oxygen vacancy (V_O) in amorphous InGaZnO4 quenched at 3 K/ps, model 5 (168 atoms/cell) by r2SCAN + transition-state theory (remark: a learned potential made the glass; not checked against measurements) => log10 of the defect's diffusivity in cm²/s (charge +2, at 100 °C) -22.8, log10 of the defect's diffusivity in cm²/s (charge +2, at 200 °C) -18.1, log10 of the defect's diffusivity in cm²/s (charge +2, at 300 °C) -15.1, log10 of the defect's diffusivity in cm²/s (charge +2, at 400 °C) -13.0